Compound & Space group & System & Theory & Near-Fermi-level density of states (DOS, window half-width ≈ 0.4 eV) [states/eV per atom] \\
\hline
La-Zn-Ga-In compound La₆Zn₁₇GaIn₆ & C2 & - & r2SCAN & 0.404 \\
BaSrMg4 & F-43m & neutral Sr vacancy, 24-atom cell & r2SCAN & 0.809 \\